compound  theory  remark  ΔE_r (each adsorbed species calculated separately) [eV]
CHCHCHC(ads) → CCHCHC(ads) + H(ads) on the Ni(111) surface  rev-vdW-DF2  not checked against measurements  -0.07